Calculated properties

Task: estimate the PET-OMAD-S (machine-learned potential) result for monoclinic BiSbIn6S12 (space group Pm).
Answer: E_form -0.51 eV per atom

Q: What does MACE-MPA-0 (machine-learned potential) give for hexagonal Zr3Co2PdAl3 (space group P-62m)?
A: The Hill-averaged shear modulus G_H is 47.94 GPa, the Hill Young's modulus E_H is 128.9 GPa, the elastic constant C11 is 209.6 GPa, the elastic constant C12 is 93.13 GPa, the elastic constant C13 is 125.3 GPa and the elastic constant C33 is 144.4 GPa.

Q: What does SCAN give for the (100) surface of monoclinic B5P2AsSb2 (space group C2) (slab thickness = 15.3 Å)?
A: The electron affinity (EA) is 4.51 eV.

Task: estimate the r2SCAN result for the (101) surface of tetragonal Ti4CoBi2 (space group I4/mcm) (slab thickness = 4.4 Å).
Answer: theoretical bandgap energy 0.00 eV

Task: estimate the PET-OMat-S (machine-learned potential) result for W substituting for Ta in TaNi6Ga (space group P4/mmm) (1 in 4).
Answer: substitutional energy 1.25 eV

Task: estimate the HSE06 result for Ta2Ga2O2BrCl7 (space group P1) (remark: doubtful: it includes the strain energy of another functional's geometry).
Answer: energy of mixing ΔE_mix (reference states: TaGaOCl4 and TaGaOBr4, both in space group C2) -0.811 meV/atom

Task: estimate the r2SCAN result for Gd2YZn6Al6 (space group Fmmm).
Answer: net magnetization 0.95 μB/atom

Task: estimate the r2SCAN+SOC result for the (101) surface of tetragonal MgZrAg (space group P4/nmm) (slab thickness = 12.6 Å).
Answer: electronic density of states near the Fermi level (within about 0.2 eV) 0.546 states/eV per atom

Q: What does OFR2 give for Ag on the Cu site (Ag_Cu) (next to 3 Au, 5 In and 6 Ni) in trigonal Ni5AuCu2In4 (space group P3m1) (1 in every 6 substituted)?
A: The electronic density of states near the Fermi level (within about 0.4 eV) is 0.526 states/eV per atom.

Task: estimate the SOGGA11 result for Hf on the Ta site (Hf_Ta) (site 1 of 3) in trigonal Ta3Nb2C2N3 (space group P3m1) (1 in every 12 substituted).
Answer: substitutional energy 0.27 eV

Task: estimate the HSE06 result for the (001) surface of cubic Mo3Pt2N (space group P4132) (slab thickness = 3.4 Å).
Answer: vacuum work function 4.58 eV

Q: What does PBEsol give for orthorhombic Sc2Cu2Al2InSn (space group Cmmm)?
A: The V/N is 17.4 Å3/atom.

Q: What does LDA give for the (101) surface of tetragonal Ca5Ag4Zn (space group P4/mmm) (slab thickness = 7.2 Å) (remark: doubtful: it includes the strain energy of another functional's geometry)?
A: The surface energy γ is 0.88 J m⁻².

Task: estimate the r2SCAN+SOC result for rhombohedral Ga7Te10 (space group R32).
Answer: theoretical largest eigenvalue gap in the neighborhood of the Fermi level 1.112 eV and theoretical HOMO-LUMO energy gap ΔE_HL 1.112 eV

Task: estimate the SevenNet-0 (machine-learned potential) result for a neutral Ag-on-Na antisite (Ag_Na) (site 1 of 2) in rhombohedral Na2ScAgF6 (space group R3) (30-atom supercell, referenced to the pure elements).
Answer: defect formation enthalpy ΔH_f 3.69 eV

Q: What does HSE06 give for Sb on the Ca site (Sb_Ca) in cubic LiCa4B3N6 (space group Im-3m) (25% Sb-doped)?
A: The theoretical largest eigenvalue gap in the neighborhood of the Fermi level is 2.579 eV and the theoretical HOMO-LUMO energy gap ΔE_HL is 0.000 eV.

Q: What does HISS give for the (010) surface of monoclinic BaPdO3 (space group C2/m) (slab thickness = 11.3 Å)?
A: The theoretical smallest direct gap is 3.685 eV.

Task: estimate the r2SCAN+D3(BJ) result for Ta6TeS3 (space group Amm2).
Answer: E_form -0.65 eV per atom

Q: What does HSE06 give for Sb substituting for S (site 3 of 7) in a sheet of W5S7Se3 (1 in 14)?
A: The theoretical largest eigenvalue gap in the neighborhood of the Fermi level is 1.756 eV, the theoretical HOMO-LUMO energy gap ΔE_HL is 0.420 eV, the total magnetic moment per cell is 1 μ_B and the maximum local spin moment is 0.186 μ_B.

Task: estimate the PBEsol result for Ru substituting for Co (13-fold site) in Ti5Co4Pd (space group P4/mmm) (1 in 16) (remark: doubtful).
Answer: total magnetic moment per cell 9.566 μ_B

Q: What does r2SCAN give for the (10-10) surface of rhombohedral Mg4Au3In (space group R-3m) (slab thickness = 4.1 Å)?
A: The surface energy γ is 0.90 J m⁻².

Task: estimate the HISS result for tetragonal W4Mn (space group I4/m).
Answer: net magnetization 0.57 μB/atom

Q: What does vdW-DF-C09 give for a neutral Ir-on-Cu antisite (Ir_Cu) in cubic MgIrCuAl (space group F-43m) (32-atom supercell, referenced to the pure elements) (remark: doubtful: it includes the strain energy of another functional's geometry)?
A: The defect formation enthalpy ΔH_f is -1.01 eV.

Q: What does r2SCAN give for As on the Ni site (As_Ni) in CuAl2-type Ta2Ni (1 in every 8 substituted)?
A: The cell parameter a is 6.200 Å, the c is 4.869 Å, the average distance from the impurity site to the 10 nearest atoms is 2.641 Å and the lattice volume change on a per-atom basis is 0.925 %.

Q: What does PBEsol give for tetragonal MgSnBi2 (space group I-42d)?
A: The bulk modulus K is 33 GPa.

Q: What does PBEsol give for Pb6S5Te (space group C2/m) (remark: doubtful: the gap is so narrow that the bands may be inverted)?
A: The hole effective mass (harmonic mean over directions) is 0.107 m_0.

Q: What does r2SCAN give for Pb on the Si site (Pb_Si) (site 1 of 8) in rhombohedral GeSi8C (space group R3m) (1 in every 32 substituted)?
A: The substitutional energy is 1.90 eV.

Task: estimate the PBEsol result for the (001) surface of tetragonal CoPt (space group P4/nmm) (slab thickness = 21.7 Å).
Answer: electronic density of states near the Fermi level (within about 0.2 eV) 1.075 states/eV per atom, spin polarization near the Fermi level -50.71 % and maximum local spin moment 1.891 μ_B

Task: estimate the PBEsol result for a slab cut parallel to the (001) plane of Zr3NbBi (slab thickness of about 11 Å, indexed in the ordered cell, Bi atoms nearest the surface replaced with As).
Answer: electronic density of states near the Fermi level (within about 0.2 eV) 1.253 states/eV per atom

Q: What does PBEsol give for I on the Se site (I_Se) in trigonal Y3Sb2Se (space group P-3m1) (1 in every 4 substituted)?
A: The substitutional energy is 1.88 eV.

Task: estimate the SOGGA result for orthorhombic Ba3SrBi2S (space group Immm).
Answer: electron effective mass 0.20 m_0

Q: What does PBEsol give for monoclinic Cu2CdGeTe4 (space group C2)?
A: The V/N is 28.2 Å3/atom.